First-principles data

r2SCAN predicts that LaAsP in P21/c has a V/N of 24.2 Å3/atom.

HSE06 gives a (100) slab of GaIrSc in Pnma (film 12.6 angstroms in thickness) a calculated bandgap energy of 0.00 eV.

r2SCAN predicts that a (110) slab of ordered Hf0.5Zr0.5Ag in P4mm (film 9.7 angstroms in thickness) has a specific surface energy of 1.67 J/m2.

LDA gives CrV5 in P63/mmc (remark: doubtful: it includes the strain energy of another functional's geometry) an enthalpy of formation of 0.09 eV atom⁻¹.

r2SCAN-L predicts that a neutral Al-site vacancy (VAl) (site 3 of 3) in Al3B5N5P3 in Cm (32-atom supercell, elemental reference states) (remark: doubtful: it includes the strain energy of another functional's geometry) has a formation energy of 5.21 eV.

LAK gives a neutral Pd-site vacancy (VPd) in PdCs2H4 in P42/mnm (28-atom supercell, elemental reference states) (remark: doubtful: it includes the strain energy of another functional's geometry) a formation energy of 2.30 eV.

DD-RSH-CAM predicts that Al substituting for In in InGa3As4 in Pmm2 (1 in 4) has a calculated largest energy gap near the Fermi level of 1.171 eV and a calculated energy gap between occupied and unoccupied states of 1.171 eV. In experiments on In0.25Ga0.75As (alloy, F-43m), the band gap is 1.18 eV (film, strained on GaAs, optical measurement).

HSE06 predicts that the (110) surface of YTaN2O in Pmc21 (6.3 Å film) has a specific surface energy of 1.34 J/m2.

PBEsol+SOC gives Ge6TeSe2S3 in P1 (remark: doubtful: it includes the strain energy of another functional's geometry) an enthalpy of formation of -0.22 eV atom⁻¹.

r2SCAN predicts that AlGaAsSb in R3m has a calculated energy gap between occupied and unoccupied states of 0.091 eV.

r2SCAN+SOC gives Y8Sb3Te4 in C2/m a density of states within about 0.4 eV of the Fermi energy of 0.464 states/eV per atom.

PET-MAD-S 1.6 (machine-learned potential) predicts that a (100) slab of ordered InP0.2As0.8 in I4/mmm (film 6.0 angstroms in thickness) has a specific surface energy of 0.69 J/m2.

r2SCAN predicts that a (10-10) slab of Pd2Ca6Ge in P-62m (film 13.4 angstroms in thickness) has a ⟨d_NN⟩ of 2.935 angstrom, a height difference between the highest and lowest nuclei in the film of 12.36 angstrom and a closest atom–atom distance of 2.704 angstrom.

r2SCAN predicts that a (100) thin film of V4N3 (≈8 Å thick, V → Nb substitution at the outermost V sites) has a calculated bandgap energy of 0.00 eV.

MACE-MPA-0+D3(BJ) (machine-learned potential) predicts that TaBa2RbO5 in Immm has an enthalpy of formation of -2.86 eV atom⁻¹.

HSE06 predicts that Ir substituting for Pt (11-fold site) in Pt2Si in P31m (1 in 18) has a ΔE_sub of 0.74 eV.

HSE06 gives a neutral Zn-site vacancy (VZn) (site 2 of 2) in InZn3Ca4 in I4/mmm (32-atom host supercell) a density of states within about 0.4 eV of the Fermi energy of 0.557 states/eV per atom.

r2SCAN gives a Mg-for-In substitution (MgIn) in In2Zr9Sc in P4/mmm (site fraction 1/8) a density of states within about 0.4 eV of the Fermi energy of 1.037 states/eV per atom.

PBEsol gives a Fe-for-Ni substitution (FeNi) (4-fold site) in Mo3Ni2O8 in P63mc (site fraction 1/4) (remark: doubtful: a label or description may not fit the structure that was computed) a ΔE_sub of -0.92 eV.

r2SCAN predicts that IrFeYSi2 in I-4m2 has an enthalpy of formation of -0.87 eV atom⁻¹.

M11-L gives a neutral C-site vacancy (VC) (next to 1 C) in Si2C in P2/m (24-atom host supercell) a density of states within about 0.4 eV of the Fermi energy of 0.170 states/eV per atom.

LDA gives Pb substituting for Al in Nb2AlC MAX phase in P63/mmc (1 in 8) a density of states within about 0.4 eV of the Fermi energy of 0.384 states/eV per atom.

r2SCAN predicts that a Ga-for-B substitution (GaB) in Ni4LaB in P6/mmm (site fraction 1/6) has a ΔE_sub of 1.13 eV.

PBEsol predicts that the (311) surface of Cu3Ge in Pm-3m (6.6 Å film) has a work function of 4.64 eV. Experiment gives Cu3Ge (ε1, orthorhombic, Pmmn) a work function of 4.47 eV (film, epitaxial on c-plane sapphire, average, calibrated against HOPG, KPFM).

r2SCAN gives CdPdLa in P31m a length of lattice vector a of 7.769 angstrom and a unit-cell edge length c of 4.116 angstrom.

r2SCAN predicts that a neutral Sn vacancy (site 1 of 2) in Nb12PtSn3 in Pmmm (32-atom cell) has a mean outward NN displacement Δr around the defect of -0.044 angstrom and a maximum atomic displacement in the host lattice of 0.079 angstrom.

AM05 predicts that a Zn-for-Mn substitution (ZnMn) in MnSr3N3 in Cmcm (site fraction 1/4) (remark: doubtful: the moment doesn't fit the electron count, so bands are partly filled on this k-mesh) has a calculated energy gap between occupied and unoccupied states of 0.000 eV.

HSE06 gives a (101) slab of Al4Rh5Zr in P4/mmm (film 8.7 angstroms in thickness) a calculated bandgap energy of 0.00 eV.

PBEsol+DMFT predicts that a neutral O-site vacancy (VO) (site 5 of 7) in Fe2PbP4O14 in P-1 (42-atom host supercell) (remark: not the ground state) has a largest persistent d-electron local moment in the paramagnet of 4.740 Bohr magnetons and a max. instantaneous d moment of 4.764 Bohr magnetons.

rSCAN predicts that MgCaF4 in P4/mmm has a calculated bandgap energy of 7.03 eV.

DD-r2SCANH gives a Cr-for-Si substitution (CrSi) in zircon-type ZrSiO4 (site fraction 1/8) a calculated largest energy gap near the Fermi level of 5.009 eV, a calculated energy gap between occupied and unoccupied states of 5.009 eV, a M_tot per cell of 2 Bohr magnetons and a largest on-site spin moment of 1.646 Bohr magnetons. When undoped ZrSiO4 (body-centred tetragonal, I41/amd) is measured, the band gap is 6.5 eV (approximate experimental value).

HSE06 predicts that a (110) slab of Cu5Ag in P4/mmm (film 3.7 angstroms in thickness) has a work function of 4.57 eV.